hybrid DFT (HSE06) gives Mg on Si's site in 4H-SiC (space group P63mc) (4H polytype, charge 0, spin 1, on the quasi-cubic site of Si, about Cs symmetry, nucleus: C with 4 Si at 1.88 to 1.90 Å, 2.89 Å from the atom with the most spin, mean of 2 alike) an isotropic ¹³C hyperfine coupling a of 7.22 MHz, an axial ¹³C hyperfine coupling b (A∥ = a + 2b) of 3.20 MHz, a net spin on the atom (in its Voronoi cell) of 0.057 electrons, a net s spin on the atom (in its PAW sphere) of 0.003 electrons and a net p spin on the atom (in its PAW sphere) of 0.034 electrons.